Computed values

Cu₂SnTe₃(010) deposited on YTaO₄(010) was studied in r²SCAN+rVV10 (remark: this method failed a lab check: work of separation), where its work of separation equals 0.213 J/m². Within r²SCAN+rVV10, I4/mmm Rb2HgO2(001) on F-43m CuI(110) is found to have a work of separation of 0.195 J/m², a shortest nearest-neighbour distance across the interface of 3.10 Å and an interface dipole potential step ΔV of -0.562 eV. ZnLa₂O₄ in Cmce was studied in r2SCAN, where its minimal coincident interface area (MCIA) with Si(111) at 2% tolerance equals 193 Å² and its misfit strain for the best simple lattice match to Si(111) equals 14.5 %. Within r2SCAN, Sb in Al at 400 K is found to have a free energy of grain boundary segregation of -0.717 eV, a segregation energy at the most favorable site of -1.02 eV and a solute misfit volume of 12.3 Å^3. In₂Ge₂O₇(110) deposited on K₂SiF₆(111) was studied in r²SCAN+rVV10, where its work of separation equals 0.346 J/m², its shortest nearest-neighbour distance across the interface equals 2.35 Å and its interface dipole potential step ΔV equals 1.12 eV. Ta₂C(0001) deposited on BaMg₂Sb₂(0001) was studied in r²SCAN+rVV10 (remark: this method failed a lab check: work of separation), where its work of separation equals 2.12 J/m². Within r²SCAN+rVV10, LuS(100) deposited on DyH₂(111) is found to have a work of separation of 0.916 J/m², a shortest nearest-neighbour distance across the interface of 2.20 Å and a work function difference (LuS minus DyH₂) of -0.479 eV. Cr(110) on LiCl(001) was studied in r²SCAN+rVV10, where its interlayer distance at the interface equals 2.40 Å. Within HSE06 with r²SCAN's spin-orbit shift, monolayer CaFI stacked on monolayer WSi₂N₄ is found to have a computed bandgap of WSi₂N₄ of 2.73 eV and a computed bandgap of CaFI of 5.25 eV. Within r2SCAN, aluminum containing dissolved rhodium at 700 kelvin is found to have a free energy of grain boundary segregation of -0.490 eV, a segregation energy at the most favorable site of -0.704 eV and a solute misfit volume of -6.88 Å^3. Fm-3m Ag(111) on Pnma Ca2Ge(011), fit 2 was studied in r²SCAN+rVV10 with HSE06 band edges (remark: this method failed a lab check: a barrier's change between two metals on one substrate), where its n-type SBH equals 0.628 eV and its p-type SBH equals 0.0668 eV. Within r²SCAN with HSE06 band edges, CdS(0001) contacted by Gd₃Si₅ (remark: this method failed a lab check: a barrier's change between two contacts on one III–V crystal; this method failed a lab check: a barrier's change between two nitrides or other such compounds on Si or Ge; 4f levels left out) is found to have an n-type SBH of 0.691 eV and a p-type SBH of 1.47 eV. Within r2SCAN, Ni₄YSi(130) surface in Cmmm (nonmagnetic calculation) is found to have an electron work function of 4.25 eV. When V on CdTe is measured, the Schottky barrier for holes is 1.07 eV. V(100) on a CdTe(100) substrate was studied in r²SCAN+rVV10 with HSE06 band edges (remark: this method failed a lab check: a barrier's change between two metals on one substrate), where its n-type SBH equals -0.138 eV and its p-type SBH equals 1.43 eV. Within r²SCAN+rVV10, Ba₃SnO(110) deposited on Cu(110), fit 3 is found to have a work of separation of 1.30 J/m², a shortest nearest-neighbour distance across the interface of 2.65 Å and a work function difference (Ba₃SnO minus Cu) of -2.73 eV. SbSiTe₃ in R3̄ was studied in r2SCAN, where its volume per atom equals 34.1 Å3/atom. Pnma Bi2S3(100) on P21/c Ca3WO6(010) was studied in r²SCAN+rVV10 with HSE06 band edges, where its band offset VBM(Bi₂S₃) − VBM(Ca₃WO₆) equals 1.34 eV and its band offset CBM(Bi₂S₃) − CBM(Ca₃WO₆) equals -1.65 eV. ZnUAs₂ in P4/nmm was studied in r2SCAN (remark: the magnetic order is undecided), where its total magnetic moment per atom equals 0.77 μ_B/atom. Within r²SCAN+rVV10, hexagonal CdS(101̄0) deposited on hexagonal MoTe₂(0001) is found to have a work of separation of 0.280 J/m², a shortest nearest-neighbour distance across the interface of 3.38 Å and an interface dipole potential step ΔV of 0.430 eV. Ir(111) on KBr(001) was studied in r²SCAN+rVV10 (remark: this method failed a lab check: a work of adhesion's change between two substrates), where its work of separation equals 0.520 J/m², its effective work of adhesion min(W_sep, 2γ_metal) equals 0.515 J/m² and its Young–Dupré contact angle equals 145 °. Within r²SCAN+rVV10 with HSE06 band edges, P63/mmc Cr2AlC(0001) on Aea2 Si2CN4(100) (remark: this method failed a lab check: a barrier's change between two metals on one substrate) is found to have an n-type SBH of 2.92 eV and a p-type SBH of 2.85 eV. the 1L-ZrS₂/NiAl(110) interface was studied in r²SCAN+rVV10, where its ideal work of separation (unrelaxed) equals 0.897 J/m², its equilibrium interlayer distance deq equals 2.24 Å, its contact work function equals 4.90 eV and its vacuum-level shift ΔE_vac upon sheet adsorption equals 0.273 eV. hcp Zn in P63/mmc (no spin) was studied in r2SCAN, where its heat of formation equals 0.00 eV/atom. the 1L-SnO/RuAl(110) interface was studied in r²SCAN+rVV10 with HSE06 band edges (remark: the sheet didn't stay whole; this method failed a lab check: a barrier's change between two contacts, against spectra), where its n-type SBH equals 1.99 eV and its p-type SBH equals 2.00 eV.